r2SCAN meta-GGA run on HfIr3B4 (P63/m) finished: K0 = 279 GPa
r2SCAN meta-GGA run on Sr2YPd4Ga3 (P-4m2) finished: real part of the dielectric constant at a wavelength of 633 nm = -7.4, ε″(633 nm) = 11